{"formula": "beta-silicon nitride(0001) slab", "case": "5.9 Å film", "xc": "PET-OMat-S (machine-learned potential)", "surface energy [J/m²]": 2.6, "measured": "Si3N4 (phase not stated): mean surface energy = 1.8 J/m² (clean powder surface)"}
{"formula": "Ir4Cd(10-11) slab", "sg": "R-3m, rhombohedral", "case": "4.7 Å film", "xc": "r2SCAN", "surface energy [J/m²]": 2.2}
{"formula": "LaIrSi3(100) slab", "sg": "I4mm, tetragonal", "case": "6.4 Å film", "xc": "r2SCAN", "remark": "doubtful: it includes the strain energy of another functional's geometry", "surface energy [J/m²]": 1.3}
{"formula": "Cs2AgGaCl6(11-20) slab", "sg": "P-3m1, trigonal", "case": "7.4 Å film", "xc": "MACE-MPA-0 (machine-learned potential)", "surface energy [J/m²]": 0.1}
{"formula": "MgHg2", "sg": "C2/m", "case": "(001) surface, 6.8 Å film", "xc": "PBE", "remark": "doubtful: it includes the strain energy of another functional's geometry", "surface energy [J/m²]": 1.0}
{"formula": "ErTlSeTe(11-20) slab", "sg": "R3m, rhombohedral", "case": "4.3 Å film", "xc": "PBE", "surface energy [J/m²]": 0.3}
{"formula": "Pb3Cd2Se5(010) slab", "sg": "C2/m, monoclinic", "case": "12.0 Å film", "xc": "LDA", "remark": "doubtful: it includes the strain energy of another functional's geometry", "surface energy [J/m²]": 0.3}
{"formula": "BaZnPF(100) slab", "sg": "P4/nmm, tetragonal", "case": "4.2 Å film", "xc": "r2SCAN", "remark": "doubtful: it includes the strain energy of another functional's geometry", "surface energy [J/m²]": 0.7}